First-principles data

## Bi2O2S (space group P-3m1, No. 164)
vdW-DF-cx results
formation energy: -1.1 eV/atom

## wurtzite ZnS (space group P63mc)
mTASK results
calculated smallest direct gap: 4.228 eV
experimental value: band gap = 3.91 eV (2H, 2 K, gap at Gamma)

## FeAuNi (space group I4mm, No. 107)
GGA-PBEsol results
calculated band gap: 0.0 eV

## Ca2NiPt3 (space group R-3m, No. 166)
PET-OMat-S (machine-learned potential) results
lowest optical phonon at the zone centre (negative if imaginary): 78.18 cm⁻¹

## HfTaGaC (space group P-3m1, No. 164), (11-20) plane strained biaxially by -1%
GGA-PBEsol results
lowest optical phonon at the zone centre (negative if imaginary): 60.40 cm⁻¹

## Sc3As2S (space group Immm, No. 71), (100) plane strained biaxially by -1%
MS0 results
volume: 20 Å³/atom

## zinc-blende SnGe
DFT-LDA results
density of states within about 0.4 eV of the Fermi level: 0.044 states/eV per atom
energy of mixing from Ge and Sn in the Fd-3m structure: 44.97 meV/atom

## ZnAlAsSe (space group R3m, No. 160)
PBEsol+D3(BJ) results
calculated band gap: 1.5 eV

## BaRh2Sn (space group R-3m, No. 166)
PET-OMAD-S (machine-learned potential) results
volume: 24 Å³/atom

## GaAlAsSb (space group Pmc2_1, No. 26)
r²SCAN results
hole mass (harmonic mean over directions): 0.172 m_e

## Al8P5Sb3 (space group Pm), +2.25% biaxial strain in the (010) plane, other dimensions held
HSE results
lowest optical phonon at the zone centre (negative if imaginary): 53.42 cm⁻¹

## CuHg2AlSe4 (space group I-42m, No. 121)
DFT-LDA results
lowest optical phonon at the zone centre (negative if imaginary): 28.62 cm⁻¹

## K2Ca2PAs (space group P4mm)
vdW-DF3-opt1 results
hole mass (harmonic mean over directions): 1.093 m_e

## full-Heusler NbFe2Al (space group Fm-3m), -2% biaxial strain in the (110) plane
GGA-PBEsol results
energy relative to the unstrained cell: 15.74 meV/atom
mean in-plane stress, positive in tension: -10.07 GPa

## VPt (space group P4/mmm, No. 123), (100) plane strained biaxially by +4.5%
HSE results
calculated band gap: 0.0 eV

## Ti2Hf3CN4 (space group P-6m2)
r²SCAN results
formation energy: -1.3 eV/atom

## Zr3NbSi4 (space group Pm, No. 6)
r²SCAN+SOC results
density of states within about 0.2 eV of the Fermi level: 0.390 states/eV per atom

## AlBP2 (space group P-4m2, No. 115), (001) plane strained biaxially by +1%
HSE results
calculated band gap: 1.5 eV

## Na2CuRhCl6 (space group R3, No. 146)
r²SCAN+D3(BJ) results
remark: doubtful
hole mass (harmonic mean over directions): 7.340 m_e

## Hg2Cd2Se2TeS (space group P1, No. 1)
r²SCAN results
formation energy: -0.5 eV/atom

## LaScMo10 (space group I4/mmm, No. 139)
DFT-LDA results
remark: doubtful: it includes the strain energy of another functional's geometry
formation energy: 0.2 eV/atom

## BaPb3Te4 (space group Cmmm, No. 65)
GGA-PBEsol results
shear modulus (Hill average): 21.30 GPa
Young's modulus (Hill average): 54.43 GPa
Poisson's ratio (Hill average): 0.278
longitudinal speed of sound in a polycrystal: 3.057 km/s
transverse speed of sound in a polycrystal: 1.696 km/s

## ZrHfGeS6 (space group P3m1, No. 156)
MVS results
mean electron effective mass: 0.50 m_e

## Al2PSb (space group R-3m)
GGA-PBEsol results
elastic Debye temperature: 313.4 K